According to ensemble Monte Carlo (on r²SCAN's valleys corrected by HSE06), monoclinic Cu₂In₄Se₇ (space group No. 5) (bands: hse06, direction: fastest, kelvin: 300, field: 20, length: 50) has an average electron velocity over the first 50 nm at 20 kV/cm of 1.79 10⁷ cm/s and a longitudinal electron mobility (∥ E, Monte Carlo) of 2200 cm²/(V s).